| compound | space group | case | theory | mean NN distance [Å] | average nearest-neighbor distance at the 6-coordinate Y site [Å] |
|---|---|---|---|---|---|
| orthorhombic AsP2TeY4 | Cmmm, No. 65 | same cell size and shape as Sc4AsP2Te | r2SCAN | 2.710 | 2.752 |